First-principles data

Ba3AgSbO6 in R-3c, no. 167 by r2SCAN meta-GGA -> theoretical density 6.60 g/cm3, energy relative to the most stable decomposition products -23 meV atom⁻¹, cohesive energy of the solid 4.86 eV/atom
Ti5V4C6 in C2/m, no. 12 by r2SCAN meta-GGA -> theoretical density 5.18 g/cm3, energy relative to the most stable decomposition products 38 meV atom⁻¹, cohesive energy of the solid 6.63 eV/atom, density of states at the Fermi energy 0.28 per eV per atom